Task: estimate the GFN1-xTB (tight binding) result for Mo4Se7Te [Pm] (+1.5% biaxial strain in the (001) plane) (remark: doubtful: it relaxed to a cell whose proportions differ from the given one's by over 8%).
Answer: average volume per atom 20.7 Å³ per atom